DFT results

At the r²SCAN+rVV10 level, CF2 adsorbed on chlorinated α-Al2O3(0001) bearing 5.1 terminal Cl and 5.1 bridging OH per nm² (molecular adsorbate, areal density 0.73 nm⁻²) (remark: at best metastable, as a reacted form is lower in r2SCAN+rVV10; a bond of the surface opens) shows a shortest bond from adsorbate C to surface Al of 1.99 Å, a shortest bond from adsorbate C to surface O of 1.39 Å, a shortest hydrogen bond (O-H···F, from the surface's H to the acceptor) of 1.51 Å and a largest change in C-F bond length on adsorption of 0.132 Å.